DFT results

Calculations on the Al2NiRu(110) surface (P4/mmm) (slab thickness = 4.2 Å) with vdW-DF-cx yield a work function of 4.68 eV.

With DFT (PBE), we obtain for rocksalt MgS (Fm-3m) a lattice constant a of 5.224 Å, a density of 2.627 g/cm³, a mean distance to the nearest neighbour of 2.612 Å and a mean distance from S to its 6 nearest neighbours of 2.612 Å. In the lab, it shows a = 5.2 Å (cubic, 298 K) and a density of 2.68 g/cm³ (cubic, theoretical density).

Calculations on C_N[0] in Ta6CN2 (P-31m) (27-site supercell, all Δμ = 0 relative to the elemental phases) with DFT (r2SCAN) (remark: doubtful: it includes the strain energy of another functional's geometry) yield a formation energy of 1.03 eV.

Calculations on Al2GaAsSb2 (Imm2) with PET-MAD-S 1.6 (machine-learned potential) yield a shear modulus (Hill average) of 31.39 GPa, a Young's modulus (Hill average) of 79.11 GPa, a Poisson's ratio (Hill average) of 0.260, a Vickers hardness (empirical estimate) of 4.740 GPa, a longitudinal speed of sound in a polycrystal of 4.630 km/s and a transverse speed of sound in a polycrystal of 2.636 km/s.

Calculations on Sb_Ge in PbLi2GeS4 (I-42m) (1/4 substitution) with mBJ yield a theoretical widest gap near the Fermi level of 1.592 eV and a theoretical gap between filled and empty levels of 0.373 eV. Experimentally, undoped PbLi2GeS4 (tetragonal, I-42m) has a band gap of 2.41 eV.

With SevenNet-0 (machine-learned potential), we obtain for the GaAuLi2(110) surface (F-43m) (slab thickness = 8.7 Å) a surface energy of 0.55 J/m².

Calculations on Si3GeO8 (P3m1) with DFT (PBEsol) yield a theoretical band gap of 4.76 eV.

With PET-MAD-S 1.6+D3(BJ) (machine-learned potential), we obtain for ZnMg3I8 (P-3m1) an elastic constant C44 of 6.26 GPa, a highest zone-centre vibration of the computed cell of 267.6 cm⁻¹, an energy of mixing from MgI2 and ZnI2 in the P-3m1 structure of 2.294 meV/atom and a Poisson's ratio (Hill average) of 0.240.

Calculations on the L12 Pt3Mn(111) surface (slab thickness = 4.5 Å) with r²SCAN+rVV10 (remark: doubtful: it includes the strain energy of another functional's geometry) yield a surface energy of 2.10 J/m².

Calculations on an atomically thin sheet of WS2 with hybrid DFT (HSE06) yield an ionization potential of 6.10 eV.

Calculations on ZnGaInO4 (Cm) with PBE0@PBE yield a theoretical band gap of 3.97 eV. In the lab, ZnGaInO4 (R-3m) shows a band gap of 3.5 eV (single crystal).

With DFT (PBE), we obtain for Al3ScZnMgO8 (R3m) (remark: doubtful: it includes the strain energy of another functional's geometry) a formation energy of -2.82 eV per atom.